| Crystal | Case | Theory | Remark | Result |
|---|---|---|---|---|
| α-cristobalite SiO2(101) slab terminated by 4.9 single Si–OH groups per nm² of surface | etch step (*O)3Si(CH3) + H(g) → (*O)3Si(CH2•) + H2(g) (H• taking H), 1.63 nm² cell | r²SCAN+rVV10 | - | computed Eg of the thin slab before reaction, surface states included 6.63 eV; computed thin-slab band gap including surface states at the transition state 2.47 eV; computed electronic gap of the thin product slab (surface states included, no gas-phase products present) 3.23 eV |
| Si(111) surface with each topmost Si atom bonded to one H atom | etch step (*Si)SiHF2 + HCl(g) → *SiH + SiHClF2(g) (HCl breaking the last Si-Si back bond), 1.15 nm² cell | HSE06-D3(BJ)//r²SCAN+rVV10 | its k-points omit Γ, so the gap may be too wide | computed Eg of the thin slab before reaction, surface states included 1.85 eV; E_HOMO − E_vac of the slab before reaction -5.56 eV; E_LUMO − E_vac of the slab before reaction -3.71 eV; computed thin-slab band gap including surface states at the transition state 1.86 eV; computed electronic gap of the thin product slab (surface states included, no gas-phase products present) 1.85 eV; slab HOMO energy vs. vacuum after reaction, with any gas-phase product removed -5.32 eV |
| (0001)-oriented β-Si3N4 covered by NH2 and NH species at respective areal densities of 6.0 and 6.0 per nm² | etch step (*N)2(*NH)GeF + H2O(g) → (*N)2GeF(OH)···*NH2 (H2O adding across the Ge-N back bond (to *NH); Ge in place of the reacting Si atom), 1.50 nm² cell | HSE06-D3(BJ)//r²SCAN+rVV10 | - | computed Eg of the thin slab before reaction, surface states included 4.38 eV; E_HOMO − E_vac of the slab before reaction -5.09 eV; E_LUMO − E_vac of the slab before reaction -0.70 eV; computed thin-slab band gap including surface states at the transition state 4.44 eV; computed thin-slab band gap including surface states with the products adsorbed 4.34 eV |